Calculated properties

- W substituting for Ru at the Σ5 (210)[001] symmetric tilt grain boundary in CsCl-type RuAl, 0.84 solute atoms per nm²: r2SCAN meta-GGA (remark: not checked against measurements) segregation energy from the same sort of site in bulk RuAl (negative if bound) at the most stable site -1.84 eV